DFT results

GGA-PBEsol predicts that gold-site silver (Ag_Au) (next to 5 Au and 6 Cu) in Au6Cu5 [Immm] (site fraction 1/18) has a substitution energy of 0.20 eV.
SevenNet-l3i5 (machine-learned potential) predicts that In substituting for Mg (20-fold site) in MgNi3 [C2/m] (1 in 9) has a substitution energy of 0.29 eV.
r²SCAN predicts that yttrium-site tantalum (Ta_Y) (next to 3 N) in Y8CN3 [R-3m] (site fraction 1/32) has a substitution energy of 1.75 eV.
HSE predicts that tellurium-site phosphorus (P_Te) (next to 1 Cd, 1 Pb and 4 Sn) in Pb2CdSnTe4 [P4mm] (site fraction 1/16) has a substitution energy of 1.47 eV.
HSE gives copper-site iridium (Ir_Cu) in chalcopyrite copper aluminum ditelluride (site fraction 1/8) (remark: doubtful: it includes the strain energy of another functional's geometry) a substitution energy of 2.81 eV.
r²SCAN predicts that arsenic-site antimony (Sb_As) in CuCo2As2O8 [P-1] (site fraction 1/8) (remark: doubtful) has a substitution energy of 0.85 eV.
HSE gives titanium-site tungsten (W_Ti) (14-fold site) in Ti3NbMn4 [Pmmm] (site fraction 1/12) a substitution energy of -0.85 eV.
optB86b-vdW predicts that aluminum-site thallium (Tl_Al) (15-fold site) in Fe3Al2Si3 [P-1] (site fraction 1/8) (remark: doubtful: it includes the strain energy of another functional's geometry) has a substitution energy of 2.65 eV.
r2SCAN+SOC gives Sn substituting for W in W [Im-3m] (1 in 54) (remark: doubtful) a substitution energy of 1.55 eV.
PBEsol+D3 gives nitrogen-site arsenic (As_N) in chalcopyrite zinc tin nitride [I-42d] (site fraction 1/16) (remark: doubtful: it includes the strain energy of another functional's geometry) a substitution energy of 1.93 eV.
GGA-PBEsol predicts that strontium-site silver (Ag_Sr) in strontium orthostannate [Cmce] (site fraction 1/8) has a substitution energy of 6.82 eV.
GGA-PBEsol gives a substitutional Rb impurity at the K site in HgKC2N2I [#63] (1 out of 6) a substitution energy of -0.08 eV.